First-principles data

When ordered Hf₀.₅Zr₀.₅Si₀.₅Ge₀.₅O₄ in I4̄m2, tetragonal is calculated with GGA-PBEsol, the formation energy from the elements is -2.9 eV atom⁻¹.

When Hf₄CN₂ in Cmme, orthorhombic is calculated with PW91, the electronic DOS in a window of about ±0.4 eV centered on the Fermi energy is 0.477 states/eV per atom.